DFT results

## a free-standing (011) film of 8 cation layers cut from polar orthorhombic (Pca21) HfO2, polar axis c, at -3% biaxial strain, with 1 × (OH⁻ added on the positive face and H⁺ added on the negative face) per 35 Å² cell
HSE06 on r2SCAN+rVV10 geometries results
remark: this method missed its lab check; it may have no barrier to the lower form; sensitive to the arrangement of H; only metastable; the k-mesh can miss a band edge
ionisation energy (from the bulk band edge, polarization's positive face): 8.01 eV
ionisation energy (from the bulk band edge, polarization's negative face): 7.19 eV

## unsupported 5-cation-layer ZrO2 (-111) slab cleaved from the monoclinic P21/c phase, with 4 × (O added as a peroxide) on each face per 44 Å² cell
one-shot HSE06 on r2SCAN+rVV10 orbitals and geometries results
remark: this method missed its lab check; the k-mesh can miss a band edge
ionisation energy (from the bulk band edge, mean of both faces): 9.54 eV

## unsupported 8-cation-layer Hf0.5Zr0.5O2 (110) slab cleaved from the monoclinic P21/c phase, Hf and Zr in alternate planes, with 3 × (O replaced by NH) on each face per 38 Å² cell
r2SCAN+rVV10 results
remark: the same calculation in HSE06 missed its lab check; sensitive to the arrangement of H; the k-mesh can miss a band edge
ionisation energy (from the bulk band edge, mean of both faces): 5.41 eV